Simulation summary

formula; space group; case; method; remark; result
YPd; Cmcm; axes a < c < b; PBEsol + Boltzmann transport with electron-phonon scattering; "the same calculation in r2SCAN missed its lab check on Hall coefficients for a constant mean free path; so anisotropic that a polycrystal's value can lie far from the mean; the functionals disagree on the Hall coefficient's sign"; "295 K ordinary Hall coeff. (low field, B along a, − for electrons, + for holes) -0.310 ×10⁻¹⁰ m³/C; ordinary RH at 295 K (H ∥ b, low-field limit, negative if electron-like) 0.834 ×10⁻¹⁰ m³/C; ordinary weak-field Hall coefficient at 295 K with the field along the c axis (negative for electron-like carriers) -0.249 ×10⁻¹⁰ m³/C; orientation-averaged normal Hall coefficient at 295 K (low field, negative for n-type conduction) 0.092 ×10⁻¹⁰ m³/C; 295 K Hall mobility calculated from directional means (phonon scattering only) 0.64 cm2/V·s"
single Au adatom on bare α-quartz SiO2(0001), closed by siloxane bridges; -; -; GGA-PBEsol; the same calculation in r2SCAN+rVV10 missed its lab check on metal adatoms; Ead, free-atom reference (negative for exothermic adsorption) -0.069 eV
dissociation of adsorbed AlFI₃ into adsorbed AlI₃ and F on the Al/Rh-terminated RhAl(110) surface; -; -; harmonic transition-state theory on RPBE//rev-vdW-DF2; "only an estimate, as no saddle converged; further bonds break past the saddle"; log10 of the reverse reaction rate per site in s⁻¹ at unit coverages and 300 °C 9.4
aniline adsorbed on clean Ta(110); -; coverage 0.81 × 10¹⁴ cm⁻², molecular state; r2SCAN+rVV10 in VASP; this method missed its lab check; adsorption energy (negative if bound) -3.94 eV
gas-phase ion-pair formation e⁻ + BBr3(NCMe) → BBr3⁻ + MeCN⁺ + e⁻; -; NCMe: acetonitrile; B2GP-PLYP-D3(BJ)//ωB97X-D3(BJ); not checked against measurements; thermochemical onset at 0 K 11.69 eV
short-circuited metal-insulator-metal stack (metal: Mo(110), insulator: wurtzite Al₀.₆₇Sc₀.₃₃N(0001)); -; 8 cation planes thick, ordered alloy with zigzag chains of the rarer cation, bcc Mo strained to fit the film, abrupt single-domain model, planes counted from the interface that the polarization points away from; r2SCAN+rVV10; not checked against measurements; "layer-projected DOS at the Fermi energy, cation layer 7 0.012 per eV per cation; layer-projected DOS at the Fermi energy, cation layer 8 0.056 per eV per cation"
the reaction Ru(CH3C(CH2)CC(CH2)CH3)(EtCp)* → Ru(EtCp)* + CH3C(CH2)CC(CH2)CH3* on Ru(10-11); -; -; harmonic transition-state theory on rev-vdW-DF2; this method missed its lab check on barriers; "base-10 logarithm of the forward reaction rate constant in s⁻¹ at 200 °C 10.0; base-10 logarithm of the forward reaction rate constant in s⁻¹ at 300 °C 10.6; base-10 logarithm of the forward reaction rate constant in s⁻¹ at 400 °C 11.0; log10 of the reverse reaction rate per site in s⁻¹ at unit coverages and 300 °C 3.7"
bare CoSi2(111), ending in a Si-Co-Si trilayer; -; "C atom (in C4CoO4; bonded to O and Co, and to Co and Si of the surface) of reacted Co2(CO)8 (split into 2 × C4CoO4 (on Co and Si)), coverage 0.91 per nm²"; PBEsol ΔSCF on r2SCAN+rVV10 geometries; "not checked against measurements; other products may be lower"; C 1s core-electron binding energy shift (ΔCEBE) from the C with bonded neighbours O and Co in Co₂(CO)₈ vapour, once the pre-adsorption work function is added to the surface value -2.76 eV